First-principles data

one H2O molecule incorporated in a-InGaZnO4 (intact or as two OH groups), at a site beside a void where it rests at charge 0 as two hydroxyls, with O bonded to Zn at 2.03 Å, Zn at 2.20 Å, In at 2.29 Å, and O bonded to In at 2.18 Å, In at 2.19 Å by hybrid DFT (HSE06) (remark: a learned potential made the glass; not checked against measurements, and a related check on crystals missed; one site in one model) => dissociation energy ΔE_diss (intact molecule → two hydroxyls) -0.37 eV